Computed values

## the gas-phase dissociative electron attachment e⁻ + TeBr3 → TeBr2⁻ + Br
CCSD(T)//ωB97X-D3(BJ) results
remark: not checked against measurements
thermochemical threshold Eth(0 K): -1.70 eV

## electron-induced dipolar dissociation of gaseous GeH(NH2) into H⁻ and Ge(NH2)⁺
PBE0-D3(BJ)//ωB97X-D3(BJ) results
remark: not checked against measurements
thermochemical threshold Eth(0 K): 9.13 eV

## gas-phase ion-pair formation e⁻ + TiCl3(acac) → TiCl3⁻ + acac⁺ (rearranged) + e⁻, acac: acetylacetonato
PBE0-D3(BJ)//ωB97X-D3(BJ) results
remark: not checked against measurements
thermochemical threshold Eth(0 K): 10.08 eV

## gas-phase ion-pair formation e⁻ + n-C5H12 → CH3CH2CHCH2CH3⁺ + H⁻ + e⁻, parent molecule: pentane
ωB97M-V//ωB97X-D3(BJ) results
remark: not checked against measurements
thermochemical threshold Eth(0 K): 10.40 eV

## the gas-phase ion-pair formation e⁻ + HfF3(OH) → HfF2(OH)⁺ + F⁻ + e⁻
CCSD(T)//ωB97X-D3(BJ) results
remark: not checked against measurements
thermochemical threshold Eth(0 K): 11.06 eV

## process MgH(g) + e⁻ → Mg(g) + H⁺(g) + 2e⁻
B2GP-PLYP-D3(BJ)//ωB97X-D3(BJ) results
remark: not checked against measurements
thermochemical threshold Eth(0 K): 14.81 eV

## gas-phase dissociative ionization e⁻ + CoCp(CO)(NH3) → Co(CO)(NH3)⁺ + Cp + 2 e⁻
PBE0-D3(BJ)//ωB97X-D3(BJ) results
remark: not checked against measurements; a ground state's spin is unsure
thermochemical threshold Eth(0 K): 8.64 eV

## gas-phase dissociative ionization e⁻ + MoCl4(NEtMe) → MoCl4⁺ + NEtMe + 2 e⁻
B2GP-PLYP-D3(BJ)//ωB97X-D3(BJ) results
remark: not checked against measurements
thermochemical threshold Eth(0 K): 10.73 eV

## gas-phase dissociative ionization e⁻ + WF6(NMe3) → WF6⁺ + NMe3 + 2 e⁻
r²SCAN-D4//ωB97X-D3(BJ) results
remark: not checked against measurements
thermochemical threshold Eth(0 K): 14.22 eV

## gas-phase dissociative electron attachment e⁻ + GeMe(CF3) → Ge(CF3)⁻ + CH3
CCSD(T)//ωB97X-D3(BJ) results
remark: not checked against measurements
thermochemical threshold Eth(0 K): 1.04 eV

## gas-phase dissociative ionization e⁻ + Co(MeCp)(CO)2 → Co(MeCp)(CO)⁺ + CO + 2 e⁻
ωB97M-V//ωB97X-D3(BJ) results
remark: not checked against measurements; the double hybrid and the other functionals disagree; a ground state's spin is unsure
thermochemical threshold Eth(0 K): 8.22 eV

## gas-phase dissociative ionization e⁻ + InCl2(OMe) → InCl(OMe) + Cl⁺ + 2 e⁻
ωB97M-V//ωB97X-D3(BJ) results
remark: not checked against measurements
thermochemical threshold Eth(0 K): 16.72 eV